Calculated properties

Within PBEsol on HSE06 geometries, substitutional lanthanum on the aluminum site (LaAl) in α-aluminum oxide (Q = +2, S = 1, ~C1) is found to have a net spin on all the Al atoms of -0.01 electrons, a net spin on all the La atoms of 0.07 electrons and a net spin on all the O atoms of 1.94 electrons.
As on N's site in wurtzite AlN in P63mc (charge +2, spin 1, about Cs symmetry) was studied in PBEsol on HSE06 geometries, where its net spin on all the Al atoms equals 0.28 electrons, its net spin on all the As atoms equals 0.84 electrons and its net spin on all the N atoms equals 0.88 electrons.